Simulation summary

crystal  space group  method  remark  result
MgCrFe$_{2}$B$_{4}$  #47  r2SCAN  metallic, and in good metals electrons carry most of the heat  Pugh's ductility index (B/G) 1.20; longitudinal wave velocity 8.09 km/s; shear wave velocity 5.08 km/s; v$_{m}$ 5.60 km/s; Debye temperature θ$_{D}$ 798 K; minimum phonon thermal conductivity 2.3 W/m-K
AuAsTe$_{2}$  #3  r²SCAN+rVV10  -  E_above_hull 123 meV atom⁻¹; energy of cohesion 2.90 eV atom⁻¹; mass density 7.27 g/cm³; SOC-corrected formation energy 0.086 eV atom⁻¹
Fe$_{3}$PdP$_{8}$  #10  r2SCAN  -  NN Fe–P separation 2.20 Å; shortest P–P bond length 2.20 Å; NN Pd–P separation 2.40 Å
K3Au3Sb2  R-3m  r²SCAN+rVV10 shifted to the HSE06 gap  -  n$_{⊥c}$ (λ = 589 nm) 4.35; real part of the refractive index for E ∥ c at 589 nm 4.84